Crystal & Symmetry & Functional & Formation energy [eV/atom] \\
\hline
CsAsSe$_{3}$ & P2$_{1}$, no. 4 & r2SCAN+rVV10 & -0.62 \\